Simulation summary

[PBEsol+DMFT] MnIr5 [Cmmm], (010) surface, 11.4 Å film: largest lasting moment of a d shell in the paramagnet = 1.866 μB, largest instantaneous moment of a d shell = 2.650 μB